DFT results

## titanium tungsten oxide (TiWO$_5$) (#26)
DFT (PBEsol) results
remark: doubtful
hole effective mass (harmonic mean over directions): 1.738 m₀

## Sr$_2$OF$_2$ (#65)
DFT (PBEsol) results
remark: doubtful
hole effective mass (harmonic mean over directions): 3.067 m₀

## Mg$_2$TiGeO$_6$ (#146), (10-10) biaxial strain, ε = -2.4%
AM05 results
remark: doubtful
hole effective mass (harmonic mean over directions): 1.434 m₀

## α-lithium nitride, (0001) biaxial strain, ε = +0.5%
DFT (r2SCAN) results
hole effective mass (harmonic mean over directions): 1.391 m₀
strain-induced change in total energy: 0.009 meV/atom
mean in-plane stress (negative in compression): 0.903 GPa

## ordered Mg$_2$Zr$_{0.5}$Hf$_{0.5}$O$_4$ (#12)
DFT (PBE) results
hole effective mass (harmonic mean over directions): 1.850 m₀

## ordered SrZr$_{0.25}$Ti$_{0.75}$O$_3$ (#47), (010) biaxial strain, ε = +0.5%
DFT (PBEsol) results
remark: doubtful
hole effective mass (harmonic mean over directions): 1.216 m₀

## Ag2GaAlS4 (I-4)
DFT (PBE) results
hole effective mass (harmonic mean over directions): 0.598 m₀

## SnGeSi4N8 (Pm), +0.8% biaxial strain in the (001) plane
DFT (PBE) results
hole effective mass (harmonic mean over directions): 1.329 m₀
strain-induced change in total energy: 1.398 meV/atom
mean in-plane stress (negative in compression): 2.529 GPa